First-principles data

V6ZnIn (P4/mmm); r2SCAN; magnetization M: 0.00 μ_B/atom
TaSiN3 (Pmn21, No. 31); r2SCAN; mass per unit volume: 7.16 g/cm^3; cohesive energy per atom: 6.60 eV/atom
scandium germanide (Sc6Ge) (C2/m, No. 12); r2SCAN; atomic volume: 23.5 Å3/atom
niobium carbide (Nb3C) (P6322, No. 182); r2SCAN; mass per unit volume: 7.81 g/cm^3; cohesive energy per atom: 7.05 eV/atom; density of states at the Fermi energy: 0.595 per eV per atom
Y2MnFeO6 (P21/c); r2SCAN; magnetization M: 0.40 μ_B/atom
AgCuFeCrO4 (P2/c, No. 13); r²SCAN+U; atomic volume: 11.7 Å3/atom
zirconium gallium germanide (ZrGaGe6) (Pmma, No. 51); r2SCAN; formation energy from the elements: -0.10 eV/atom
CuB2O4 (C2/c, No. 15); r²SCAN+U; magnetization M: 0.00 μ_B/atom